DFT results

Calculations on an O atom (in C3H6O2; bonded to C, and to Si of the surface) of reacted EtCOOH (inserted into a surface Si-Si bond) on dimerized Si(100) (2×1) fully covered by OH/H pairs, one per dimer, with the OH groups in line along one side of the row (coverage 0.85 per nm²) with HSE06 ΔSCF on r2SCAN+rVV10 geometries (remark: not checked against measurements; other products may be lower) yield a core-level O 1s binding-energy shift (relative to O bonded to C in gaseous EtCOOH) of -1.75 eV. Calculations on a defect pair of antisite Zn on the Ga sublattice and Al on the Ga site in IGZO [P2/m, monoclinic] (Ga and Zn ordered in rows, charge -1, atom: O with 3 Zn at 1.94 to 1.98 Å and 1 Al at 1.95 Å, 2.0 Å from the defect) with HSE06 ΔSCF on r2SCAN geometries (remark: such values missed their lab check) yield a core-level O 1s binding-energy shift (relative to the same site in the perfect crystal) of -0.68 eV and a core-level O 1s binding-energy shift (relative to the mean over O's sites in the perfect crystal) of -0.62 eV. With HSE06 ΔSCF, we obtain for an O atom (bonded to 2 Si at 1.67 to 1.68 Å with an angle of 142°; 2.9 Å from the defect's centre; 2.0 Å into the Si from the interface) at a regular Si-Si bond with added 2 H (charge 0; 1.3 Å into the Si from the interface) in a stack of SiO2/Si(001) stack (structure 2) (remark: atoms' shifts narrowly missed their lab check; one small model of the interface; atoms move off their sites; the named bond stays whole, and another breaks) a core-level O 1s binding-energy shift (relative to the same atom without the defect) of -0.05 eV. Calculations on an O atom (neighbours Ga at 1.82 Å (which has 4 O), Ga at 1.85 Å (4 O), Ga at 1.95 Å (5 O)) in amorphous gallium zinc oxide with an atomic Ga:Zn ratio of 5:1 (defect-free, quenched sample 1) with HSE06 ΔSCF on r2SCAN geometries (remark: not checked against measurements; a learned potential made the glass) yield a core-level O 1s binding-energy shift (relative to its element's mean in the defect-free film) of 0.70 eV. Calculations on Zn on the Ti site in rutile (titanium dioxide) (charge 0, atom: O with 1 O at 1.48 Å and 2 Ti at 1.98 to 2.13 Å, 2.9 Å from the defect) with r2SCAN ΔSCF (remark: such values missed their lab check) yield a core-level O 1s binding-energy shift (relative to the perfect crystal) of 2.30 eV, an initial-state part of the O 1s shift (relative to the perfect crystal) of 1.97 eV and a final-state (screening) part of the O 1s shift (relative to the perfect crystal) of 0.33 eV. Calculations on an O atom (bonded to 4 Ga at 1.87 to 2.16 Å; 5.4 Å into the β-Ga2O3 from the interface) in a stack of SiO2 (amorphous) on Ga2O3(010) (β phase) with HSE06 ΔSCF (remark: atoms' shifts narrowly missed their lab check; one small model of the interface) yield a core-level O 1s binding-energy shift (relative to the mean line inside the β-Ga2O3) of 0.12 eV. With HSE06 ΔSCF on r2SCAN geometries, we obtain for the O self-interstitial in bixbyite yttrium oxide (charge 0, atom: O with 1 O at 1.48 Å and 3 Y at 2.21 to 2.43 Å, part of the defect) (remark: such values missed their lab check) a core-level O 1s binding-energy shift (relative to the perfect crystal) of 2.89 eV. Calculations on As on Zr's site in monoclinic ZrO2 [P21/c] (charge +1, atom: O with 1 As at 1.87 Å and 2 Zr at 2.11 Å, 1.9 Å from the defect) with r2SCAN ΔSCF (remark: such values missed their lab check) yield a core-level O 1s binding-energy shift (relative to the same site in the perfect crystal) of 0.85 eV, a core-level O 1s binding-energy shift (relative to the mean over O's sites in the perfect crystal) of 0.63 eV, an initial-state part of the O 1s shift (relative to the same site in the perfect crystal) of 0.81 eV and a final-state (screening) part of the O 1s shift (relative to the same site in the perfect crystal) of 0.04 eV. With PBEsol ΔSCF on r2SCAN geometries, we obtain for Cu on the Hf site in monoclinic hafnium oxide (charge -3, atom: O with 2 Hf at 1.95 to 2.02 Å and 1 Cu at 1.97 Å, 2.0 Å from the defect) (remark: such values missed their lab check) a core-level O 1s binding-energy shift (relative to the same site in the perfect crystal) of -0.93 eV and a core-level O 1s binding-energy shift (relative to the mean over O's sites in the perfect crystal) of -1.17 eV. Calculations on an O atom (neighbours In at 2.01 Å (which has 4 O), In at 2.07 Å (6 O), In at 2.14 Å (5 O)) in amorphous indium zinc oxide with an atomic In:Zn ratio of 2:1 (defect-free, quenched sample 2) with r2SCAN ΔSCF (remark: not checked against measurements; a learned potential made the glass) yield a core-level O 1s binding-energy shift (relative to its element's mean in the defect-free film) of -0.03 eV. With LAK ΔSCF on r2SCAN geometries, we obtain for an O atom (of a hydroxyl; neighbours Ga at 1.91 Å (which has 4 O), In at 2.24 Å (6 O); H at 0.969 Å; 0.97 Å from the defect) at interstitial H (charge -1; as a hydroxyl; nearest metals Ga at 2.4 Å, In at 2.6 Å, In at 2.7 Å, In at 2.8 Å and In at 3.2 Å) in amorphous In-Ga-Zn oxide (In:Ga:Zn = 4:1:1) (remark: a learned potential made the glass; metals trap two of the electrons, and in HSE06 such forms are almost never as stable as charge +1; includes a lasting rearrangement of the glass; without the cell's charged background, about 0.2 eV higher per unit of positive charge) a core-level O 1s binding-energy shift (relative to its element's mean in the defect-free film) of 1.82 eV. With r2SCAN ΔSCF on HSE06 geometries, we obtain for an O atom (bonded to 2 Si at 1.61 to 1.62 Å with an angle of 136°; 5.4 Å into the amorphous SiO2 from the interface) in a stack of SiO2/Si0.75Ge0.25(001) strained to Si (remark: atoms' shifts narrowly missed their lab check; one small model of the interface; the alloy is an ordered stand-in) a core-level O 1s binding-energy shift (relative to the mean line inside the amorphous SiO2) of -0.04 eV. Calculations on an O atom (neighbours Ga at 1.83 Å (which has 4 O), Ga at 1.94 Å (5 O), Zn at 2.25 Å (5 O), In at 2.38 Å (6 O); 2.39 Å from the defect) at an O vacancy (charge +2; the missing O was bonded to 2 Ga and 1 Zn; nearest metals Zn at 1.6 Å, Ga at 2.4 Å, Ga at 2.7 Å, Zn at 3.5 Å and Ga at 3.5 Å) in In-Ga-Zn oxide (amorphous, 2:3:1 metal atomic ratio) with LAK ΔSCF on r2SCAN geometries (remark: not checked against measurements; a learned potential made the glass; without the cell's charged background, about 0.2 eV higher per unit of positive charge) yield a core-level O 1s binding-energy shift (relative to its element's mean in the defect-free film) of 0.10 eV. With HSE06 ΔSCF on r2SCAN geometries, we obtain for an O atom (neighbours Ga at 1.84 Å (which has 4 O), Ga at 1.92 Å (4 O), In at 2.25 Å (6 O); 2.44 Å from the defect) at interstitial H (charge -1; as H on metal; nearest metals Ga at 1.6 Å, Ga at 2.5 Å, Ga at 2.5 Å, In at 2.9 Å and Ga at 3.2 Å) in amorphous indium gallium oxide with an atomic In:Ga ratio of 1:1 (remark: not checked against measurements; a learned potential made the glass; usually not the lowest form at this charge; without the cell's charged background, about 0.2 eV higher per unit of positive charge) a core-level O 1s binding-energy shift (relative to its element's mean in the defect-free film) of 0.34 eV. With HSE06 ΔSCF on r2SCAN geometries, we obtain for an O atom (of a hydroxyl; neighbours Zn at 2.07 Å (which has 4 O), In at 2.22 Å (5 O), In at 2.32 Å (6 O); H at 0.969 Å; 0.97 Å from the defect) at interstitial H (charge -1; as a hydroxyl; nearest metals Zn at 2.4 Å, Zn at 2.5 Å, In at 2.8 Å, In at 2.9 Å and In at 2.9 Å) in In-Ga-Zn oxide (amorphous, 2:2:1 metal atomic ratio) (remark: a learned potential made the glass; metals trap two of the electrons, and in HSE06 such forms are almost never as stable as charge +1; includes a lasting rearrangement of the glass; without the cell's charged background, about 0.2 eV higher per unit of positive charge) a core-level O 1s binding-energy shift (relative to its element's mean in the defect-free film) of 0.96 eV. Calculations on a vacancy of Al next to interstitial H in α-Al2O3 [R-3c] (charge -2, atom: O with 3 Al at 1.77 to 1.85 Å, 2.0 Å from the defect) with r2SCAN ΔSCF (remark: such values missed their lab check) yield a core-level O 1s binding-energy shift (relative to the perfect crystal) of -2.00 eV, an initial-state part of the O 1s shift (relative to the perfect crystal) of -2.07 eV and a final-state (screening) part of the O 1s shift (relative to the perfect crystal) of 0.07 eV. With r2SCAN ΔSCF on r2SCAN+rVV10 geometries, we obtain for an O atom (in C3H10NOSi; bonded to H and Si; accepting an H bond from O, donating an H bond to O) of the adsorbed product of the step O-SiMe2(NMe2)* + H2O → O-SiMe(NMe2)(OH)* + CH4 (earlier: SiMe2(NMe2)2 binds at O-H and loses NMe2 as HNMe2) on (101) surface of α-cristobalite SiO2 with a single-silanol density of 4.9 nm⁻² (coverage 0.61 per nm²) (remark: not checked against measurements; the product may have lower forms) a core-level O 1s binding-energy shift (relative to O bonded to 2 H in gaseous H2O) of -1.72 eV, an initial-state part of the O 1s shift (relative to O bonded to 2 H in gaseous H2O) of 0.51 eV and a final-state (screening) part of the O 1s shift (relative to O bonded to 2 H in gaseous H2O) of -2.23 eV. Calculations on a defect pair of interstitial H and O on the Se site in 2H-tungsten diselenide (2H polytype, at the measured lattice, charge +1, atom: O with 1 H at 0.97 Å and 3 W at 2.19 Å, part of the defect) with r2SCAN ΔSCF (remark: such values missed their lab check) yield a core-level O 1s binding-energy shift (relative to O on Se's site at charge 0) of 2.93 eV, an initial-state part of the O 1s shift (relative to O on Se's site at charge 0) of 2.08 eV and a final-state (screening) part of the O 1s shift (relative to O on Se's site at charge 0) of 0.85 eV. Calculations on an O atom (bonded to H and C, and to Ru of the surface) of intact adsorbed CF3COOH on RuAl(110) (clean surface) (coverage 1.00 per nm²) with r2SCAN ΔSCF on r2SCAN+rVV10 geometries (remark: not checked against measurements) yield a core-level O 1s binding-energy shift (relative to O bonded to H and C in gaseous CF3COOH, after adding the adsorbate-free surface's work function) of -3.22 eV, an initial-state part of the O 1s shift (relative to O bonded to H and C in gaseous CF3COOH, after adding the adsorbate-free surface's work function) of -0.03 eV and a final-state (screening) part of the O 1s shift (relative to O bonded to H and C in gaseous CF3COOH, after adding the adsorbate-free surface's work function) of -3.19 eV. With r2SCAN ΔSCF, we obtain for an O atom (bonded to 2 Si at 1.60 to 1.61 Å with an angle of 146°; 5.0 Å into the amorphous SiO2 from the electrode's outer plane) in a stack of amorphous SiO2 sandwiched between W(110) electrodes with 1.8 additional O atoms/nm² (remark: atoms' shifts narrowly missed their lab check; one small model of the interface; the stack has a lower, rebuilt form; the shift's zero is unsure by a few tenths of an eV) a core-level O 1s binding-energy shift (relative to the mean line 3 to 5.5 Å from the metal in the amorphous SiO2) of 0.28 eV. With HSE06 ΔSCF on r2SCAN geometries, we obtain for an O atom (neighbours Zn at 1.95 Å (which has 4 O), Zn at 1.98 Å (4 O), Zn at 2.09 Å (3 O), Zn at 2.09 Å (5 O); 2.67 Å from the defect) at interstitial H (charge -1; as H on metal; nearest metals Zn at 1.7 Å, Zn at 1.8 Å, Zn at 1.9 Å, Ga at 3.1 Å and Ga at 3.5 Å) in amorphous gallium zinc oxide with an atomic Ga:Zn ratio of 2:1 (remark: not checked against measurements; a learned potential made the glass; usually not the lowest form at this charge; includes a lasting rearrangement of the glass; without the cell's charged background, about 0.2 eV higher per unit of positive charge) a core-level O 1s binding-energy shift (relative to its element's mean in the defect-free film) of -1.13 eV. With PBEsol ΔSCF on r2SCAN geometries, we obtain for an added O atom (bonded to 1 Ti at 1.89 Å and 2 Hf at 2.00 to 2.05 Å; 1.7 Å into the amorphous HfO2 from the electrode's outer plane) at interstitial O (1.7 Å into the amorphous HfO2 from the electrode's outer plane) in a stack of amorphous HfO2 sandwiched between TiN(001) electrodes (remark: atoms' shifts narrowly missed their lab check; one small model of the interface; the stack has a lower, rebuilt form; includes a wider rearrangement of the stack; atoms move off their sites; the shift's zero is unsure by a few tenths of an eV) a core-level O 1s binding-energy shift (relative to the mean line 3 to 5.5 Å from the metal in the amorphous HfO2 without the defect) of -0.81 eV, an initial-state part of the O 1s shift (relative to the mean line 3 to 5.5 Å from the metal in the amorphous HfO2 without the defect) of -0.67 eV and a final-state (screening) part of the O 1s shift (relative to the mean line 3 to 5.5 Å from the metal in the amorphous HfO2 without the defect) of -0.14 eV. Calculations on an O atom (bonded to 1 Al at 1.85 Å and 3 Zr at 2.07 to 2.52 Å; 0.6 Å into the amorphous ZrO2 from the interface) in a stack of amorphous ZrO2 on amorphous Al2O3 with PBEsol ΔSCF on HSE06 geometries (remark: atoms' shifts narrowly missed their lab check; one small model of the interface) yield a core-level O 1s binding-energy shift (relative to the mean line inside the amorphous ZrO2) of 0.54 eV, an initial-state part of the O 1s shift (relative to the mean line inside the amorphous ZrO2) of 0.16 eV and a final-state (screening) part of the O 1s shift (relative to the mean line inside the amorphous ZrO2) of 0.38 eV. With r2SCAN ΔSCF, we obtain for an O atom (neighbours Ga at 1.98 Å (which has 6 O), In at 2.06 Å (5 O), In at 2.09 Å (5 O); 3.71 Å from the defect) at an O vacancy holding one H (charge +1; as H on metal; the missing O was bonded to 1 In, 1 Ga and 2 Zn; nearest metals Zn at 1.9 Å, Zn at 2.0 Å, Ga at 2.9 Å, Ga at 3.0 Å and In at 3.7 Å) in In-Ga-Zn oxide (amorphous, 4:2:3 metal atomic ratio) (remark: not checked against measurements; a learned potential made the glass; includes a lasting rearrangement of the glass; without the cell's charged background, about 0.2 eV higher per unit of positive charge) a core-level O 1s binding-energy shift (relative to its element's mean in the defect-free film) of -0.28 eV.